{"formula": "trigonal Dy4O5S", "sg": "P-3m1", "xc": "r2SCAN", "remark": "no self-trapped carrier was found", "self-trapping energy EST of a hole [eV]": 0.00}
{"formula": "trigonal BaTa2O6", "sg": "P-31m", "xc": "r2SCAN", "bulk modulus B [GPa]": 97}
{"formula": "triclinic Cu2HfI6 (110)", "sg": "P1", "xc": "r2SCAN+D4", "surface energy γ [J/m2]": 0.17}
{"formula": "monoclinic VO2F", "sg": "P2_1/c", "case": "no spin", "xc": "r2SCAN+U+rVV10", "mass per unit volume [g/cm3]": 3.44}